Computed values

At the LDA level, ordered TiGa0.25Al0.75 (space group Pmmm) (remark: doubtful: it includes the strain energy of another functional's geometry) shows an E_form of -0.5 eV atom⁻¹.
At the PBE level, ordered In0.25Al0.75P (space group P3m1) shows a theoretical bandgap of 1.5 eV.
At the r2SCAN level, PbSi4C5 (space group R3m) shows a theoretical direct band gap of 1.157 eV.
At the PBEsol level, YLuTa2O8 (space group P2) (+3% biaxial strain in the (001) plane) shows a strain energy of 15.07 meV/atom and a mean in-plane normal stress in the tension-positive convention of 6.426 GPa.
According to PBE, CdCu5O6 (space group P3m1) (cell parameters taken from MgCu5O6) has a mean nearest-neighbour distance of 1.943 Å and an average of the 4 shortest interatomic distances from the Cd site of 2.156 Å.
At the CHGNet 0.3.0 (machine-learned potential) level, a sheet of MoSe2 (+0.5% biaxial strain in its plane) shows a strain energy of 0.549 meV/atom and an avg. in-plane σ_2D (tension > 0) of 0.530 N/m.
At the PBE level, MgZnSn2O6 (space group R3) (-0.75% biaxial strain in the (0001) plane) shows an effective mass of electrons of 0.24 m_e.
According to r2SCAN, KNiPS4 (space group P42/mnm) (biaxially strained by +3% in the (001) plane) has a lattice parameter along the a axis of 8.529 Å, a unit-cell parameter c of 10.59 Å, a mass per unit volume of 2.215 g/cc, a mean nearest-neighbour distance of 2.258 Å, a distance from phosphorus to the closest atom in its first coordination shell of 2.045 Å and a longest center-to-vertex distance in the P coordination polyhedron of 2.051 Å.
According to HSE06@PBE, theta-Al2O3 ([010]–[100] shear strain: +1.5%) has a theoretical direct band gap of 6.970 eV. When unstrained Al2O3 (hR10, R-3c) is measured, the band gap is 8.7 eV (ceramic, >99% purity).
At the r2SCAN level, InAu2PbSn2 (space group R3m) shows a volume of 26 A^3/atom.
According to PBE, V8Al2C3N3 (space group P3m1) has a volume of 10 A^3/atom.
At the PBEsol level, AgCrSeTe (space group R3m) shows a largest local magnetic moment (spin contribution) of 2.951 μ_B.